| Compound | Space group | Functional | Remark | CBM effective mass [m_0] |
|---|---|---|---|---|
| NbLaCa2O6 | No. 87 | PBEsol | - | 0.92 |
| CaPbTeBr2 | P2/m | r²SCAN | - | 0.36 |
| C2INO | No. 2 | r2SCAN+D3(BJ)-ATM | - | 4.78 |
| β-strontium aluminate | No. 182 | PBEsol | - | 0.43 |
| K2PbZrTe4 | P2/m | r²SCAN | doubtful | 0.52 |
| InLiKCsCl6 | No. 156 | r2SCAN+D3(BJ)-ATM | - | 0.69 |
| RhLaLi2O4 | No. 10 | optB88-vdW | doubtful | 1.68 |
| Al3InP2Sb2 | No. 8 | LDA | doubtful | 0.28 |
| Sr2CaMg6N6 | P-31m | r²SCAN | - | 0.23 |
| Ga3BP3Sb | No. 38 | r2SCAN+D3(BJ) | doubtful | 0.32 |
| lanthanum orthoantimonate | No. 88 | r2SCAN+D3(BJ)-ATM | - | 0.49 |
| CaK2Cl4 | No. 12 | r²SCAN | doubtful | 0.96 |
| B2Se2ClF | No. 38 | PBEsol | doubtful | 0.76 |
| BaSb2Te4 | No. 166 | MGGAC | - | 0.23 |
| LaCdRbF6 | No. 149 | PBEsol | - | 0.66 |
| AgSr2P | No. 166 | TM | - | 0.25 |
| AlInLi2SeS3 | No. 1 | PBEsol | - | 0.32 |
| KNa2SbS2Se2 | Fmm2 | r2SCAN+D3(BJ)-ATM | - | 0.90 |
| Al3GaIn2P6 | No. 21 | r²SCAN | - | 0.42 |
| GaAg2BSe4 | No. 82 | LDA | - | 0.09 |
| ZnSiSbAs | No. 24 | r²SCAN | - | 0.09 |
| YBiOS2 | Ima2 | LDA | - | 0.20 |
| HfZnN2 | No. 122 | AM05 | - | 0.60 |
| Mg5STe4 | No. 44 | r²SCAN | - | 0.25 |